First-principles data

formula; space group; case; theory; remark; result
As2Se3; C2/m; silicon at the arsenic position (SiAs), Wyckoff letter i, multiplicity 4, bonded to 6 Se, mean bond length 2.68 Å; HSE06; this method missed its lab check; "most positive stable charge state 1 e; q_min (lowest stable charge state) 0.00 e"
ZrO2; Pca21; interstitial Au; DD-RSH-CAM; "a lower state may be missing; the carriers may be the host's own; a charge may not be stable; a further charge may be stable; this method missed its lab check"; most positive stable charge state 4 e
ordered Hf0.5Zr0.5O2; P-1; phosphorus interstitial defect (P_i), ordered alloy; r2SCAN with HSE06 band edges; a lower state may be missing; "most positive stable charge state 5 e; q_min (lowest stable charge state) -3 e"
Mg on Mo's site in free-standing monolayer 2H-MoS2; -; -; dielectric-dependent range-separated hybrid r2SCAN; -; "maximum stable charge state 1 e; q_min (stable charge states) -2 e"
GaInO4Zn; R3m; hydrogen interstitial defect (H_i); HSE06; a lower state may be missing; "most positive stable charge state 1 e; q_min (lowest stable charge state) 0.00 e"
α-GeTe; -; arsenic interstitial defect (As_i); HSE06; "a lower state may be missing; a charge may not be stable; this method missed its lab check"; most positive stable charge state 1 e
fluorite CeO2; -; aluminum at the cerium position (AlCe); HSE06; not checked against measurements; "most positive stable charge state 3 e; q_min (lowest stable charge state) -1 e"
ordered Ge0.25Si0.75; P-4m2; scandium at the germanium position (ScGe), ordered alloy; DD-RSH-CAM; this method missed its lab check; "most positive stable charge state 1 e; q_min (lowest stable charge state) -1 e"
rhombohedral BaO3Ti; -; carbon interstitial defect (C_i); HSE06; "a lower state may be missing; a further charge may be stable; this method missed its lab check"; "most positive stable charge state 4 e; q_min (lowest stable charge state) -2 e"
HfO2; Pca21; interstitial Co; r2SCAN with HSE06 band edges; "a lower state may be missing; a further charge may be stable"; "most positive stable charge state 3 e; q_min (lowest stable charge state) -1 e"
monoclinic Ga2O3; -; sulfur at the oxygen position (SO), Wyckoff letter i, multiplicity 4, bonded to 3 Ga, mean bond length 1.91 Å; HSE06; a further charge may be stable; "most positive stable charge state 6 e; q_min (lowest stable charge state) 0.00 e"
tetragonal O3PbTi; -; niobium at the titanium position (NbTi); DD-RSH-CAM; "a further charge may be stable; this method missed its lab check"; "most positive stable charge state 1 e; q_min (lowest stable charge state) 0.00 e"
hafnon (HfO4Si); -; chlorine at the oxygen position (ClO); r2SCAN with HSE06 band edges; this method missed its lab check; "most positive stable charge state 1 e; q_min (lowest stable charge state) -1 e"
MgAl2O4 spinel; Fd-3m; Ga on Mg's site; DD-RSH-CAM; "a lower state may be missing; a further charge may be stable; this method missed its lab check"; "most positive stable charge state 1 e; q_min (lowest stable charge state) -1 e"
2H-WS2; P63/mmc; Cu on W's site; DD-RSH-CAM; this method missed its lab check; most positive stable charge state 0.00 e
wurtzite CdSe; -; ruthenium at the cadmium position (RuCd); r2SCAN+rVV10 with HSE06 band edges; -; "most positive stable charge state 2 e; q_min (lowest stable charge state) 0.00 e"